Calculated properties

DFT-PBEsol gives Tl3SbTe3 in R3m (+4.5% shear strain between [0001] and [11-20]) (remark: doubtful) a shortest Tl nearest-neighbour distance of 3.267 Å and a maximum distance from Tl to its first-shell neighbors of 3.336 Å.